compound & symmetry & method & result \\
\hline
triclinic CuLiKBr$_4$ & #2 & r2SCAN+rVV10 & conduction-band density-of-states effective mass 8.5 m0; effective density of states in the conduction band at 300 K 6.2e+20 cm⁻³; energy distance to the next-lowest conduction band with the same spin orientation 0.02 eV; hole effective mass 6.4 m0; density of states effective mass of holes 7.9 m0; effective valence band density of states (300 K) 5.6e+20 cm⁻³ \\
orthorhombic IrSr$_2$RbO$_5$ & #71 & r2SCAN & conduction-band density-of-states effective mass 18 m0; effective density of states in the conduction band at 300 K 2e+21 cm⁻³; energy distance to the next-lowest conduction band with the same spin orientation 0.03 eV; hole effective mass 3.0 m0; density of states effective mass of holes 9.7 m0; effective valence band density of states (300 K) 7.5e+20 cm⁻³ \\
tetragonal Ra(OH)Cl·2H$_2$O & #129 & r2SCAN+rVV10 & conduction-band density-of-states effective mass 0.38 m0; effective density of states in the conduction band at 300 K 6e+18 cm⁻³; CB1–CB2 separation 0.10 eV; hole effective mass 6.5 m0; density of states effective mass of holes 9.5 m0; effective valence band density of states (300 K) 7.3e+20 cm⁻³ \\
K3Sc3NpS8 & R-3m & r2SCAN+rVV10 & conduction-band density-of-states effective mass 7.4 m0; effective density of states in the conduction band at 300 K 5.1e+20 cm⁻³; energy distance to the next-lowest conduction band with the same spin orientation 0.05 eV; hole effective mass 8.3 m0; density of states effective mass of holes 7.9 m0; effective valence band density of states (300 K) 5.6e+20 cm⁻³ \\
Ba2MgTe3 & Pnma & r2SCAN+rVV10 & conduction-band density-of-states effective mass 0.44 m0; effective density of states in the conduction band at 300 K 7.3e+18 cm⁻³; CB1–CB2 separation 0.13 eV; hole effective mass 0.98 m0; density of states effective mass of holes 1.1 m0; effective valence band density of states (300 K) 3e+19 cm⁻³ \\
cubic Sc$_2$HgS$_4$ & #227 & r2SCAN & conduction-band density-of-states effective mass 0.14 m0; effective density of states in the conduction band at 300 K 1.3e+18 cm⁻³; CB1–CB2 separation 1.33 eV; hole effective mass 0.78 m0; density of states effective mass of holes 2.1 m0; effective valence band density of states (300 K) 7.4e+19 cm⁻³ \\
orthorhombic H$_3$O$_5$LiS & #33 & r2SCAN & conduction-band density-of-states effective mass 0.59 m0; effective density of states in the conduction band at 300 K 1.1e+19 cm⁻³; CB1–CB2 separation 1.69 eV; hole effective mass 10 m0; density of states effective mass of holes 11 m0; effective valence band density of states (300 K) 8.6e+20 cm⁻³ \\
tetragonal PF$_5$ & #87 & r2SCAN+rVV10 & conduction-band density-of-states effective mass 0.91 m0; effective density of states in the conduction band at 300 K 2.2e+19 cm⁻³; valence-band separation E$_{v1}$ − E$_{v2}$ 0.64 eV \\
triclinic V$_2$Li$_6$O$_7$ & #2 & r2SCAN+U & conduction-band density-of-states effective mass 5.9 m0; effective density of states in the conduction band at 300 K 3.6e+20 cm⁻³; energy distance to the next-lowest conduction band with the same spin orientation 0.02 eV; hole effective mass 34 m0; density of states effective mass of holes 25 m0; effective valence band density of states (300 K) 3.1e+21 cm⁻³ \\
tetragonal K$_2$PCl$_5$ & #107 & r2SCAN+rVV10 & conduction-band density-of-states effective mass 1.8 m0; effective density of states in the conduction band at 300 K 6.2e+19 cm⁻³; CB1–CB2 separation 0.94 eV; hole effective mass 2.1 m0; density of states effective mass of holes 5.7 m0; effective valence band density of states (300 K) 3.4e+20 cm⁻³ \\
FrTl3Cl4 & Cmmm & r2SCAN+rVV10 & conduction-band density-of-states effective mass 0.85 m0; effective density of states in the conduction band at 300 K 2e+19 cm⁻³; CB1–CB2 separation 0.43 eV; hole effective mass 1.4 m0; density of states effective mass of holes 2.0 m0; effective valence band density of states (300 K) 7e+19 cm⁻³ \\
triclinic Hf$_{15}$CaO$_{31}$ & #1 & r2SCAN & conduction-band density-of-states effective mass 3.3 m0; effective density of states in the conduction band at 300 K 1.5e+20 cm⁻³; CB1–CB2 separation 0.87 eV; hole effective mass 3.2 m0; density of states effective mass of holes 3.5 m0; effective valence band density of states (300 K) 1.6e+20 cm⁻³ \\
monoclinic C$_{12}$H$_{14}$N$_2$NiO$_4$ & #15 & r2SCAN+rVV10 & conduction-band density-of-states effective mass 9.4 m0; effective density of states in the conduction band at 300 K 7.2e+20 cm⁻³; energy distance to the next-lowest conduction band with the same spin orientation 0.01 eV; hole effective mass 20 m0; density of states effective mass of holes 8.9 m0; effective valence band density of states (300 K) 6.7e+20 cm⁻³ \\
rhombohedral ZnRb$_6$Cl$_8$ & #148 & r2SCAN+rVV10 & conduction-band density-of-states effective mass 0.55 m0; effective density of states in the conduction band at 300 K 1e+19 cm⁻³; CB1–CB2 separation 1.46 eV; hole effective mass 23 m0; density of states effective mass of holes 25 m0; effective valence band density of states (300 K) 3.2e+21 cm⁻³ \\
monoclinic PuPb$_2$TlBr$_8$ & #10 & r2SCAN+rVV10 & conduction-band density-of-states effective mass 7.9 m0; effective density of states in the conduction band at 300 K 5.5e+20 cm⁻³; energy distance to the next-lowest conduction band with the same spin orientation 0.00 eV; energy offset to the CBM of the other spin channel 1.32 eV; density of states effective mass of holes 13 m0; effective valence band density of states (300 K) 1.2e+21 cm⁻³ \\
monoclinic AuRbCsAs & #11 & r2SCAN+rVV10 & conduction-band density-of-states effective mass 0.40 m0; effective density of states in the conduction band at 300 K 6.2e+18 cm⁻³; CB1–CB2 separation 0.72 eV; hole effective mass 1.8 m0; density of states effective mass of holes 1.7 m0; effective valence band density of states (300 K) 5.5e+19 cm⁻³ \\
hexagonal CdLiF$_3$ & #182 & r2SCAN & conduction-band density-of-states effective mass 0.55 m0; effective density of states in the conduction band at 300 K 1e+19 cm⁻³; CB1–CB2 separation 4.45 eV; hole effective mass 2.4 m0; density of states effective mass of holes 3.4 m0; effective valence band density of states (300 K) 1.6e+20 cm⁻³ \\
LiAgIn2S4 & I-4 & r2SCAN & conduction-band density-of-states effective mass 0.23 m0; effective density of states in the conduction band at 300 K 2.8e+18 cm⁻³; CB1–CB2 separation 1.78 eV; hole effective mass 1.4 m0; density of states effective mass of holes 3.9 m0; effective valence band density of states (300 K) 1.9e+20 cm⁻³ \\
orthorhombic MoInO$_4$ & #65 & r2SCAN+U & conduction-band density-of-states effective mass 3.8 m0; effective density of states in the conduction band at 300 K 1.8e+20 cm⁻³; energy distance to the next-lowest conduction band with the same spin orientation 0.22 eV; energy offset to the CBM of the other spin channel 0.55 eV; hole effective mass 1.4 m0; density of states effective mass of holes 1.8 m0 \\
monoclinic Nb$_3$PrO$_9$ & #14 & r2SCAN & conduction-band density-of-states effective mass 1.6 m0; effective density of states in the conduction band at 300 K 5.3e+19 cm⁻³; CB1–CB2 separation 0.00 eV; hole effective mass 7.5 m0; density of states effective mass of holes 15 m0; effective valence band density of states (300 K) 1.4e+21 cm⁻³ \\
Cu2ZrTeSeS & C2/m, monoclinic & r2SCAN & conduction-band density-of-states effective mass 1.1 m0; effective density of states in the conduction band at 300 K 2.8e+19 cm⁻³; CB1–CB2 separation 0.46 eV; hole effective mass 0.30 m0; density of states effective mass of holes 0.57 m0; effective valence band density of states (300 K) 1.1e+19 cm⁻³ \\
BaAuP & P213 & r2SCAN+rVV10 & conduction-band density-of-states effective mass 2.0 m0; effective density of states in the conduction band at 300 K 6.9e+19 cm⁻³; CB1–CB2 separation 0.00 eV; hole effective mass 0.90 m0; density of states effective mass of holes 4.9 m0; effective valence band density of states (300 K) 2.7e+20 cm⁻³ \\
monoclinic K$_3$InAs$_2$O$_8$ & #12 & r2SCAN & conduction-band density-of-states effective mass 0.48 m0; effective density of states in the conduction band at 300 K 8.3e+18 cm⁻³; CB1–CB2 separation 2.12 eV; hole effective mass 2.6 m0; density of states effective mass of holes 3.3 m0; effective valence band density of states (300 K) 1.5e+20 cm⁻³ \\
monoclinic OsScO$_4$ & #14 & r2SCAN & conduction-band density-of-states effective mass 7.9 m0; effective density of states in the conduction band at 300 K 5.5e+20 cm⁻³; energy distance to the next-lowest conduction band with the same spin orientation 0.00 eV; hole effective mass 1.9 m0; density of states effective mass of holes 2.0 m0; effective valence band density of states (300 K) 7.2e+19 cm⁻³ \\
monoclinic YTm$_2$Cs$_3$S$_6$ & #12 & r2SCAN+rVV10 & conduction-band density-of-states effective mass 1.1 m0; effective density of states in the conduction band at 300 K 3.1e+19 cm⁻³; CB1–CB2 separation 0.60 eV; hole effective mass 0.98 m0; density of states effective mass of holes 1.9 m0; effective valence band density of states (300 K) 6.6e+19 cm⁻³ \\
orthorhombic NbCa$_5$N$_5$ & #57 & r2SCAN & conduction-band density-of-states effective mass 0.45 m0; effective density of states in the conduction band at 300 K 7.5e+18 cm⁻³; CB1–CB2 separation 0.44 eV; hole effective mass 4.9 m0; density of states effective mass of holes 5.3 m0; effective valence band density of states (300 K) 3.1e+20 cm⁻³ \\
orthorhombic Pb$_4$CaS$_5$ & #71 & r2SCAN+rVV10 & conduction-band density-of-states effective mass 0.52 m0; effective density of states in the conduction band at 300 K 9.4e+18 cm⁻³; CB1–CB2 separation 0.38 eV; hole effective mass 0.25 m0; density of states effective mass of holes 0.39 m0; effective valence band density of states (300 K) 6.2e+18 cm⁻³ \\
tetragonal InAgTe$_2$ & #115 & r2SCAN+rVV10 & conduction-band density-of-states effective mass 0.051 m0; effective density of states in the conduction band at 300 K 2.9e+17 cm⁻³; CB1–CB2 separation 1.66 eV; hole effective mass 0.44 m0; density of states effective mass of holes 1.0 m0; effective valence band density of states (300 K) 2.5e+19 cm⁻³ \\
monoclinic SrCsAsS$_4$ & #11 & r2SCAN+rVV10 & conduction-band density-of-states effective mass 0.87 m0; effective density of states in the conduction band at 300 K 2e+19 cm⁻³; CB1–CB2 separation 0.25 eV; hole effective mass 1.4 m0; density of states effective mass of holes 4.4 m0; effective valence band density of states (300 K) 2.3e+20 cm⁻³ \\
CsMo(SO4)2 & P-3 & r2SCAN+U & conduction-band density-of-states effective mass 9.4 m0; effective density of states in the conduction band at 300 K 7.2e+20 cm⁻³; energy distance to the next-lowest conduction band with the same spin orientation 0.01 eV; energy offset to the CBM of the other spin channel 0.14 eV; hole effective mass 17 m0; density of states effective mass of holes 15 m0 \\
hexagonal Cr$_9$Fe$_3$SrO$_{19}$ & #194 & r2SCAN+U & conduction-band density-of-states effective mass 5.3 m0; effective density of states in the conduction band at 300 K 3.1e+20 cm⁻³; energy distance to the next-lowest conduction band with the same spin orientation 0.00 eV; energy offset to the CBM of the other spin channel 1.69 eV; hole effective mass 13 m0; density of states effective mass of holes 5.1 m0 \\
K3Na4Si3(BF4)F18 & Imm2 & r2SCAN & conduction-band density-of-states effective mass 0.59 m0; effective density of states in the conduction band at 300 K 1.1e+19 cm⁻³; CB1–CB2 separation 1.89 eV; density of states effective mass of holes 31 m0; effective valence band density of states (300 K) 4.4e+21 cm⁻³; valence-band separation E$_{v1}$ − E$_{v2}$ 0.00 eV \\